First-principles data

MoPd5 (Cmmm, #65) by DFT-PBEsol -> density of states N(E) averaged over approximately EF ± 0.4 eV 0.941 states/eV per atom
TiSi4TaC6 (P3m1, #156), Ge incorporated on the Si sublattice (Ge(Si)) (site 1 of 4), 1 in 16 by MACE-MPA-0 (machine-learned potential) -> substitution energy 1.03 eV
cadmium indate (I41/amd, #141), Pt incorporated on the Cd sublattice (Pt(Cd)), 1 in 4 by r²SCAN+rVV10 (remark: doubtful: the run may have ended in a false, metastable or unconverged electronic or spin state) -> cell spin magnetic moment 2.074 μB, maximum atom-resolved spin moment 1.247 μB
Au4Ag (C2/m, #12) by DFT (r2SCAN) -> density of states N(E) averaged over approximately EF ± 0.2 eV 0.250 states/eV per atom
Sr3Ta2O8 (R-3m), neutral O vacancy (2-fold site), 52-atom cell by r²SCAN0 -> calculated E_LUMO − E_HOMO 3.962 eV
AgCu4Sn (F-43m, #216), Pb incorporated on the Sn sublattice (Pb(Sn)), 1 in 4 by MS-B86bl -> density of states N(E) averaged over approximately EF ± 0.4 eV 0.367 states/eV per atom
HfPt2Au, (110) film, about 12 Å thick, with Ag for the outermost Au by hybrid DFT (HSE06) -> electron work function 4.61 eV
CaNi2P4 (Fddd, #70), (010) surface, 9.2 Å film by optPBE-vdW -> density of states N(E) averaged over approximately EF ± 0.2 eV 0.460 states/eV per atom
Sr2SbBr, (001) thin film, about 10 Å thick ({100} on the underlying cubic axes) by WC -> IP 3.78 eV
Pt2Ni3Si2 (C2/m) by DFT-PBEsol -> density of states N(E) averaged over approximately EF ± 0.4 eV 0.549 states/eV per atom, shear modulus (VRH average) 68.85 GPa, isotropic Young's modulus in the Voigt–Reuss–Hill (VRH) scheme 187.8 GPa, Poisson's ratio νH in the Hill approximation 0.364, longitudinal sound speed in the polycrystalline material 5.162 km s⁻¹, speed of sound (shear waves, polycrystal) 2.387 km s⁻¹
In3AlN2As2 (Cm), (010) surface, 7.3 Å film by DFT-PBEsol -> surface energy 0.42 J m-2
Hf5Ga2Sb (Fmmm, #69), Sn incorporated on the Sb sublattice (Sn(Sb)), 1 in 4 by DFT (r2SCAN) -> cell parameter a 10.13 Å, b 10.14 Å, lattice parameter c 12.46 Å, average distance from the dopant site to its 10 nearest neighbors 3.008 Å, relative change in volume per atom 0.232 %
Zr3In (P63/mmc, #194) by hybrid DFT (HSE06) -> calculated bandgap energy 0.00 eV
CdSnBi2 (I-42d, #122), neutral missing Cd atom (v(Cd)), 32-atom cell, from the pure elements by DFT-PBEsol -> energy of formation 0.42 eV
Pd2AgSn4 (R-3m, #166), Ga incorporated on the Sn sublattice (Ga(Sn)) (10-fold site), 1 in 16 by DFT (r2SCAN) -> substitution energy -0.10 eV
YTaNbGe2 (F222, #22) by DFT-PBEsol (remark: doubtful: it relaxed to a cell whose proportions differ from the given one's by over 8%) -> density of states N(E) averaged over approximately EF ± 0.4 eV 0.325 states/eV per atom, ΔE_mix vs. I4/mmm YTa2Ge2 and I4/mmm YNb2Ge2 -0.216 meV per atom
PdNiGe (P4/nmm, #129), Ga incorporated on the Ni sublattice (Ga(Ni)), 1 in 8 by N12 (remark: doubtful: it includes the strain energy of another functional's geometry) -> substitution energy 1.90 eV
MnSn2SbO8 (Cmmm, #65), Bi incorporated on the Sn sublattice (Bi(Sn)), 1 in 4 by PBEsol+DMFT -> largest long-lived d-shell local moment in the paramagnetic state 3.953 μB, largest instantaneous d-shell magnetic moment 4.035 μB
Sc3RuPd2 (P4/mmm, #123), (101) surface, 9.2 Å film by vdW-DF3-opt2 -> electron work function 3.87 eV
ordered Sn0.25Ge0.75Se0.375S0.125Te0.5 (Pm, #6) by hybrid DFT (HSE06) (remark: doubtful: it includes the strain energy of another functional's geometry) -> ΔE_mix vs. R3m SnGe3Se2Te2 and R3m SnGe3S2Te2 0.259 meV per atom
Sc4CSeS (Imma, #74) by DFT-PBEsol -> V/N 19.0 Å³ per atom
Li4Mg4Bi3As (P-43m, #215) by PBEsol+D3 -> V/N 23.4 Å³ per atom
LiInSi2O6 (C2/c), Sn substituting for In, 1 in 4 by r²SCAN+rVV10 -> cell spin magnetic moment 1 μB, maximum atom-resolved spin moment 0.228 μB
cubic Mo4GaS8, W incorporated on the Mo sublattice (W(Mo)), 25% W by PBEsol+DMFT -> largest long-lived d-shell local moment in the paramagnetic state 0.238 μB, largest instantaneous d-shell magnetic moment 1.697 μB